* hexagonal lanthana, nitrogen atom occupying an oxygen lattice site (N_{O}), M_tot = 1 μ_B at q = +2, M_tot = 0 μ_B at q = +1: DD-r2SCAN (remark: one charge is never the lowest (negative U); such values missed their lab check) photon energy of vertical emission on electron capture at charge +2, if radiative 2.20 eV, vertical defect-to-conduction-band transition energy, initial charge +1 4.80 eV